PBEsol predicts that a (10-11)-oriented Ag2Cu3 surface (space group R-3m, rhombohedral) (4.7 Å film) has a γ_surf of 1.36 J m-2.

PET-OMat-S (machine-learned potential) predicts that a (001)-oriented Ta10W surface (space group C2/m, monoclinic) (12.3 Å film) has a γ_surf of 2.57 J m-2.

HSE06 predicts that the (11-20) surface of SrCuGe (space group P63/mmc) (8.3 Å film) (remark: doubtful: it includes the strain energy of another functional's geometry) has a γ_surf of 0.96 J m-2.

OFR2 gives a (11-20)-oriented CuTiGe surface (space group P63mc, hexagonal) (8.1 Å film) (remark: doubtful: it includes the strain energy of another functional's geometry) a γ_surf of 1.71 J m-2.

r2SCAN predicts that a (10-10)-oriented Pd2NiSb6 surface (space group P-31m, trigonal) (22.9 Å film) has a γ_surf of 0.72 J m-2.

LDA predicts that a (11-20)-oriented Sr2AsCl surface (space group R-3m, rhombohedral) (8.9 Å film) has a γ_surf of 0.87 J m-2.

r2SCAN+rVV10 gives the (311) surface of Ni3Si (space group Pm-3m) (7.3 Å film) a γ_surf of 2.87 J m-2.

LDA gives a (11-20)-oriented HfTiNi2Si2 surface (space group R3m, rhombohedral) (9.9 Å film) (remark: doubtful: it includes the strain energy of another functional's geometry) a γ_surf of 2.66 J m-2.

N12 gives a (101)-oriented Sc3GeN surface (space group P4/mbm, tetragonal) (7.1 Å film) (remark: doubtful: it includes the strain energy of another functional's geometry) a γ_surf of 1.71 J m-2.

AM05 predicts that a (001)-oriented Mo2VO6 surface (space group P42/mnm, tetragonal) (8.3 Å film) (remark: doubtful: it includes the strain energy of another functional's geometry) has a γ_surf of 1.42 J m-2.

PET-MAD-S 1.6 (machine-learned potential) gives a (110)-oriented Ba2ZnIn surface (space group Fm-3m, cubic) (14.5 Å film) a γ_surf of 0.46 J m-2.

LDA predicts that a (100)-oriented KLi2F3 surface (space group I4/mmm, tetragonal) (9.4 Å film) (remark: doubtful: it includes the strain energy of another functional's geometry) has a γ_surf of 0.57 J m-2.